DFT results

optB88-vdW//rev-vdW-DF2 run on the reaction 5/9 Al3Sc(s) + Al(CH3)2Cl(g) → 2/3 Al4C3(s) + 1/3 ScCl3(s) + 2/9 ScH2(s) + 25/9 H2(g) (remark: this method missed its lab check, putting depositions too far uphill) finished: electronic contribution to the reaction energy = -0.96 eV, free energy of reaction, ΔG_r, at 200 °C and a partial pressure of 1 bar for each gas = -1.89 eV, free energy of reaction, ΔG_r, at 300 °C and a partial pressure of 1 bar for each gas = -1.98 eV, free energy of reaction, ΔG_r, at 400 °C and a partial pressure of 1 bar for each gas = -2.07 eV
RPBE//rev-vdW-DF2 run on reaction Ir(EtCp)(chd)(g) + 13 (CH3)2NNH2(g) → Ir(s) + 13 CH3NCH2(g) + 13 HCN(g) + 43/2 H2(g), chd: 1,3-cyclohexadiene (remark: this method missed its lab check, putting depositions too far uphill) finished: electronic contribution to the reaction energy = 18.02 eV, free energy of reaction, ΔG_r, at 200 °C and a partial pressure of 1 bar for each gas = -11.71 eV, free energy of reaction, ΔG_r, at 300 °C and a partial pressure of 1 bar for each gas = -16.59 eV, free energy of reaction, ΔG_r, at 400 °C and a partial pressure of 1 bar for each gas = -21.54 eV
optB88-vdW//rev-vdW-DF2 run on reaction MoOCl4(g) + 1/2 (CH3)3CNH2(g) → Mo(s) + 1/2 CH3CN(g) + CO(g) + 4 HCl(g) (remark: this method missed its lab check, putting depositions too far uphill) finished: electronic contribution to the reaction energy = 4.13 eV, free energy of reaction, ΔG_r, at 200 °C and a partial pressure of 1 bar for each gas = 0.93 eV, free energy of reaction, ΔG_r, at 300 °C and a partial pressure of 1 bar for each gas = 0.37 eV, free energy of reaction, ΔG_r, at 400 °C and a partial pressure of 1 bar for each gas = -0.20 eV
optB88-vdW//rev-vdW-DF2 run on reaction Ru(MeCp)2(g) + 12 O2(g) → Ru(s) + 12 CO2(g) + 7 H2(g) (remark: this method missed its lab check, putting depositions too far uphill) finished: electronic contribution to the reaction energy = -47.66 eV, free energy of reaction, ΔG_r, at 200 °C and a partial pressure of 1 bar for each gas = -51.70 eV, free energy of reaction, ΔG_r, at 300 °C and a partial pressure of 1 bar for each gas = -52.36 eV, free energy of reaction, ΔG_r, at 400 °C and a partial pressure of 1 bar for each gas = -53.04 eV
r²SCAN+rVV10//rev-vdW-DF2 run on reaction 1/2 TiSi2(s) + SiH2I2(g) → 2 Si(s) + 1/2 TiI4(g) + H2(g) (remark: this method missed its lab check, putting depositions too far uphill) finished: electronic contribution to the reaction energy = -0.32 eV, free energy of reaction, ΔG_r, at 200 °C and a partial pressure of 1 bar for each gas = -0.51 eV, free energy of reaction, ΔG_r, at 300 °C and a partial pressure of 1 bar for each gas = -0.55 eV, free energy of reaction, ΔG_r, at 400 °C and a partial pressure of 1 bar for each gas = -0.59 eV
r²SCAN+rVV10//rev-vdW-DF2 run on reaction Rh(C2H4)2Cp(g) + 5/2 CH3CH(CH3)OH(g) → Rh(s) + 5/2 CH3C(CH3)O(g) + 9/2 C2H4(g) (remark: this method missed its lab check, putting depositions too far uphill) finished: electronic contribution to the reaction energy = 2.40 eV, free energy of reaction, ΔG_r, at 200 °C and a partial pressure of 1 bar for each gas = -0.89 eV, free energy of reaction, ΔG_r, at 300 °C and a partial pressure of 1 bar for each gas = -1.50 eV, free energy of reaction, ΔG_r, at 400 °C and a partial pressure of 1 bar for each gas = -2.10 eV
r²SCAN+rVV10//rev-vdW-DF2 run on reaction 3 Ir(EtCp)(cod)(g) + 5/2 Si2H6(g) → Ir3Si5(s) + 3 cyclo[C(CHCH3)CHCHCHCH](g) + 3 CHCCCH(g) + 6 C2H2(g) + 18 H2(g), cod: 1,5-cyclooctadiene (remark: this method missed its lab check, putting depositions too far uphill) finished: electronic contribution to the reaction energy = 28.38 eV, free energy of reaction, ΔG_r, at 200 °C and a partial pressure of 1 bar for each gas = 7.72 eV, free energy of reaction, ΔG_r, at 300 °C and a partial pressure of 1 bar for each gas = 4.14 eV, free energy of reaction, ΔG_r, at 400 °C and a partial pressure of 1 bar for each gas = 0.52 eV
r²SCAN+rVV10//rev-vdW-DF2 run on the reaction 4 IrSi(s) + IrH(PF3)4(g) → Ir3Si(s) + 2 IrP2(s) + 3 SiF4(g) + 1/2 H2(g) (remark: this method missed its lab check, putting depositions too far uphill) finished: electronic contribution to the reaction energy = -8.71 eV, free energy of reaction, ΔG_r, at 200 °C and a partial pressure of 1 bar for each gas = -10.13 eV, free energy of reaction, ΔG_r, at 300 °C and a partial pressure of 1 bar for each gas = -10.39 eV, free energy of reaction, ΔG_r, at 400 °C and a partial pressure of 1 bar for each gas = -10.65 eV
optB88-vdW//rev-vdW-DF2 run on the reaction 10/3 RhAl(s) + [RhCl(CO)2]2(g) → 4/3 Al2O3(s) + 16/3 Rh(s) + 4 C(s) + 1/3 [AlCl3]2(g) (remark: this method missed its lab check, putting depositions too far uphill) finished: electronic contribution to the reaction energy = -11.57 eV, free energy of reaction, ΔG_r, at 200 °C and a partial pressure of 1 bar for each gas = -10.01 eV, free energy of reaction, ΔG_r, at 300 °C and a partial pressure of 1 bar for each gas = -9.70 eV, free energy of reaction, ΔG_r, at 400 °C and a partial pressure of 1 bar for each gas = -9.39 eV
RPBE//rev-vdW-DF2 run on the reaction TaCl5(g) + 5/3 (CH3)3CNH2(g) → TaN(s) + 5/3 CH3C(CH2)CH3(g) + 1/3 N2(g) + 5 HCl(g) (remark: this method missed its lab check, putting depositions too far uphill) finished: electronic contribution to the reaction energy = 3.70 eV, free energy of reaction, ΔG_r, at 200 °C and a partial pressure of 1 bar for each gas = 0.23 eV, free energy of reaction, ΔG_r, at 300 °C and a partial pressure of 1 bar for each gas = -0.36 eV, free energy of reaction, ΔG_r, at 400 °C and a partial pressure of 1 bar for each gas = -0.95 eV
r²SCAN+rVV10//rev-vdW-DF2 run on reaction NbH3Cp2(g) + 43/12 SiH2I2(g) → NbSi2(s) + 19/12 SiI4(g) + 10/3 CH3CCH(g) + 3 H2(g) + 5/6 HI(g) (remark: this method missed its lab check, putting depositions too far uphill) finished: electronic contribution to the reaction energy = 4.29 eV, free energy of reaction, ΔG_r, at 200 °C and a partial pressure of 1 bar for each gas = 1.37 eV, free energy of reaction, ΔG_r, at 300 °C and a partial pressure of 1 bar for each gas = 0.78 eV, free energy of reaction, ΔG_r, at 400 °C and a partial pressure of 1 bar for each gas = 0.19 eV
r²SCAN+rVV10//rev-vdW-DF2 run on the reaction Co(CH2CHCH2)(CO)3(g) + 4 SiH3Cl(g) → CoSi2(s) + CH3CHCH2(g) + 2 SiCl2(g) + 3 CO(g) + 11/2 H2(g) (remark: this method missed its lab check, putting depositions too far uphill) finished: electronic contribution to the reaction energy = 3.66 eV, free energy of reaction, ΔG_r, at 200 °C and a partial pressure of 1 bar for each gas = -0.66 eV, free energy of reaction, ΔG_r, at 300 °C and a partial pressure of 1 bar for each gas = -1.48 eV, free energy of reaction, ΔG_r, at 400 °C and a partial pressure of 1 bar for each gas = -2.30 eV
RPBE//rev-vdW-DF2 run on reaction Ir(EtCp)(cod)(g) + AlH(CH3)2(g) → IrAl(s) + 17/7 cyclo[C(CCH2)CHCHCHCH](g) + 47/7 H2(g), cod: 1,5-cyclooctadiene (remark: this method missed its lab check, putting depositions too far uphill) finished: electronic contribution to the reaction energy = 4.99 eV, free energy of reaction, ΔG_r, at 200 °C and a partial pressure of 1 bar for each gas = -0.93 eV, free energy of reaction, ΔG_r, at 300 °C and a partial pressure of 1 bar for each gas = -1.89 eV, free energy of reaction, ΔG_r, at 400 °C and a partial pressure of 1 bar for each gas = -2.86 eV
optB88-vdW//rev-vdW-DF2 run on reaction 2 Ni(EtCp)2(g) + 3 Al(CH3)3(g) → Ni2Al3(s) + 4 cyclo[C(CHCH3)CHCHCHCH](g) + 9/2 C2H4(g) + 13/2 H2(g) (remark: this method missed its lab check, putting depositions too far uphill) finished: electronic contribution to the reaction energy = 4.47 eV, free energy of reaction, ΔG_r, at 200 °C and a partial pressure of 1 bar for each gas = -2.32 eV, free energy of reaction, ΔG_r, at 300 °C and a partial pressure of 1 bar for each gas = -3.47 eV, free energy of reaction, ΔG_r, at 400 °C and a partial pressure of 1 bar for each gas = -4.62 eV
r²SCAN+rVV10//rev-vdW-DF2 run on reaction 2 MoOCl4(g) + 7 SiH2Cl2(g) → MoSi2(s) + MoO2Cl2(g) + 5 SiCl4(g) + 7 H2(g) (remark: this method missed its lab check, putting depositions too far uphill) finished: electronic contribution to the reaction energy = -5.76 eV, free energy of reaction, ΔG_r, at 200 °C and a partial pressure of 1 bar for each gas = -7.32 eV, free energy of reaction, ΔG_r, at 300 °C and a partial pressure of 1 bar for each gas = -7.59 eV, free energy of reaction, ΔG_r, at 400 °C and a partial pressure of 1 bar for each gas = -7.87 eV
rev-vdW-DF2 run on reaction [NiCl2]2(g) + 8/7 SiH3CH3(g) → Ni2Si(s) + 1/7 SiCl4(g) + 8/7 CH3(g) + 24/7 HCl(g) (remark: this method missed its lab check, putting depositions too far uphill) finished: electronic contribution to the reaction energy = -1.52 eV, free energy of reaction, ΔG_r, at 200 °C and a partial pressure of 1 bar for each gas = -2.92 eV, free energy of reaction, ΔG_r, at 300 °C and a partial pressure of 1 bar for each gas = -3.18 eV, free energy of reaction, ΔG_r, at 400 °C and a partial pressure of 1 bar for each gas = -3.44 eV
optB88-vdW//rev-vdW-DF2 run on the reaction Ti(N(CH3)2)4(g) + 2 Al(CH3)2Cl(g) → TiAl(s) + Al(CH3)Cl2(g) + 1/2 HN(CH3)2(g) + 7/2 CH3NCH2(g) + 3 CH4(g) (remark: this method missed its lab check, putting depositions too far uphill) finished: electronic contribution to the reaction energy = 3.68 eV, free energy of reaction, ΔG_r, at 200 °C and a partial pressure of 1 bar for each gas = 0.36 eV, free energy of reaction, ΔG_r, at 300 °C and a partial pressure of 1 bar for each gas = -0.27 eV, free energy of reaction, ΔG_r, at 400 °C and a partial pressure of 1 bar for each gas = -0.89 eV
rev-vdW-DF2 run on reaction Ti(CH3)Cl3(g) + 7/6 Si3H8(g) → TiSi2(s) + 3/2 SiCl2(g) + 25/6 H2(g) + CH4(g) (remark: this method missed its lab check, putting depositions too far uphill) finished: electronic contribution to the reaction energy = 0.37 eV, free energy of reaction, ΔG_r, at 200 °C and a partial pressure of 1 bar for each gas = -2.01 eV, free energy of reaction, ΔG_r, at 300 °C and a partial pressure of 1 bar for each gas = -2.47 eV, free energy of reaction, ΔG_r, at 400 °C and a partial pressure of 1 bar for each gas = -2.93 eV
r²SCAN+rVV10//rev-vdW-DF2 run on the reaction Pt(MeCp)(CH3)3(g) + 1/3 Si3H8(g) → PtSi(s) + cyclo[C(CH2)CHCHCHCH](g) + 3/2 C2H4(g) + 10/3 H2(g) (remark: this method missed its lab check, putting depositions too far uphill) finished: electronic contribution to the reaction energy = 0.36 eV, free energy of reaction, ΔG_r, at 200 °C and a partial pressure of 1 bar for each gas = -2.76 eV, free energy of reaction, ΔG_r, at 300 °C and a partial pressure of 1 bar for each gas = -3.30 eV, free energy of reaction, ΔG_r, at 400 °C and a partial pressure of 1 bar for each gas = -3.84 eV
RPBE//rev-vdW-DF2 run on reaction CoCp(CO)2(g) + 2 SiHCl3(g) + 1/2 H2(g) → CoSi(s) + SiCl4(g) + CpH(g) + 2 CO(g) + 2 HCl(g) (remark: this method missed its lab check, putting depositions too far uphill) finished: electronic contribution to the reaction energy = 1.91 eV, free energy of reaction, ΔG_r, at 200 °C and a partial pressure of 1 bar for each gas = 0.25 eV, free energy of reaction, ΔG_r, at 300 °C and a partial pressure of 1 bar for each gas = -0.08 eV, free energy of reaction, ΔG_r, at 400 °C and a partial pressure of 1 bar for each gas = -0.41 eV
optB88-vdW//rev-vdW-DF2 run on reaction 2 RuH2(PF3)4(g) + Si3H8(g) → Ru2Si3(s) + 8 PF3(g) + 6 H2(g) (remark: this method missed its lab check, putting depositions too far uphill) finished: electronic contribution to the reaction energy = 0.90 eV, free energy of reaction, ΔG_r, at 200 °C and a partial pressure of 1 bar for each gas = -6.87 eV, free energy of reaction, ΔG_r, at 300 °C and a partial pressure of 1 bar for each gas = -8.33 eV, free energy of reaction, ΔG_r, at 400 °C and a partial pressure of 1 bar for each gas = -9.77 eV
r²SCAN+rVV10//rev-vdW-DF2 run on reaction 1/2 [Sc(N(CH3)2)3]2(g) + 3 AlH3(N(CH3)3)(g) → Al3Sc(s) + 3 N(CH3)3(g) + 3 HCN(g) + 6 H2(g) + 3 CH4(g) (remark: this method missed its lab check, putting depositions too far uphill) finished: electronic contribution to the reaction energy = 4.68 eV, free energy of reaction, ΔG_r, at 200 °C and a partial pressure of 1 bar for each gas = -3.45 eV, free energy of reaction, ΔG_r, at 300 °C and a partial pressure of 1 bar for each gas = -4.95 eV, free energy of reaction, ΔG_r, at 400 °C and a partial pressure of 1 bar for each gas = -6.45 eV
optB88-vdW//rev-vdW-DF2 run on heterogeneous reaction Ni(PF3)4(gas) + SiH2I2(gas) → NiSi(solid) + 4 PF3(gas) + 2 HI(gas) (remark: this method missed its lab check, putting depositions too far uphill) finished: electronic contribution to the reaction energy = 2.23 eV, free energy of reaction, ΔG_r, at 200 °C and a partial pressure of 1 bar for each gas = -0.90 eV, free energy of reaction, ΔG_r, at 300 °C and a partial pressure of 1 bar for each gas = -1.47 eV, free energy of reaction, ΔG_r, at 400 °C and a partial pressure of 1 bar for each gas = -2.04 eV
rev-vdW-DF2 run on the reaction TaF5(g) + 13/2 SiH3Cl(g) → TaSi2(s) + 5/4 SiF4(g) + 13/4 SiH2Cl2(g) + 13/2 H2(g) (remark: this method missed its lab check, putting depositions too far uphill) finished: electronic contribution to the reaction energy = -3.17 eV, free energy of reaction, ΔG_r, at 200 °C and a partial pressure of 1 bar for each gas = -4.69 eV, free energy of reaction, ΔG_r, at 300 °C and a partial pressure of 1 bar for each gas = -4.98 eV, free energy of reaction, ΔG_r, at 400 °C and a partial pressure of 1 bar for each gas = -5.27 eV